| Crystal | Space group | Case | Theory | Strain energy Es [meV atom⁻¹] | Uniaxial stress (tension positive) [GPa] |
|---|---|---|---|---|---|
| trigonal ordered Sn0.25Si0.25Ge0.5 | No. 156 | [1-100] axis strained by +4.5%, remaining dimensions unchanged | DFT (r2SCAN) | 18.95 | 5.170 |